DFT results

At the transition-state theory on HSE06-D3(BJ)//r²SCAN+rVV10 level, H2 adsorbed on Si(100)-(2×1), with one H on each dimer atom, carrying the product of MoO2Br2 → MoOBr2(H)* + O* (with what it took from the surface in brackets) (1.18 nm² cell) (remark: not checked against measurements) shows a lg(k_des/s⁻¹), molecular desorption, T = 150 °C of 12.1, a lg(k_des/s⁻¹), molecular desorption, T = 250 °C of 12.1, a lg(k_des/s⁻¹), molecular desorption, T = 350 °C of 12.1 and a lg(k_des/s⁻¹), molecular desorption, T = 450 °C of 12.1. At the optB88-vdW//rev-vdW-DF2 level, SiH* → H* + Si* on O-precovered Mo(110) (10.7 O/nm²) (1.12 nm² cell) (remark: the same calculation in rev-vdW-DF2 missed its lab check on clean surfaces' barriers; the layer has a lower arrangement that the search missed; the barrier may be far too high, as the path may not begin at the reactant's lowest pose; the layer rearranges into a higher form than its reference, and a lower one may exist; the saddle is mainly another motion than the bond's breaking) shows an energy barrier for the surface reaction from the adsorbed initial state of 0.58 eV and a transition-state energy relative to that on the clean surface, both referenced to the gas phase of 0.74 eV. According to DD-PBE0, an O vacancy occupied by two H atoms in amorphous InGaZnO4 with a cooling rate of 270 K ps⁻¹ (mean over sites) (remark: a learned potential made the glass; not checked against measurements) has a (0/+2) charge transition level below the CBM of -0.10 eV and a +2/0 defect level depth below the conduction band edge (positive = below EC), after any hop to a lower-energy site in each charge state of -0.02 eV. According to DFT (r2SCAN), the point defect Hg_Al in sapphire (aluminum oxide) (in its lowest form at each charge) (remark: the supercell may bias an open shell's anisotropy; not checked against measurements) has a dE_f/dε for biaxial strain in the (001) plane, tension positive, q = 0 of -371 meV/%, a rate of change of the formation energy with uniaxial-stress tensile strain along [100], q = 0, lowest value over orientations of -159 meV/% and a maximum ∂E_form/∂ε over orientations, uniaxial tension along [100] with lateral relaxation, charge state 0 of -107 meV/%.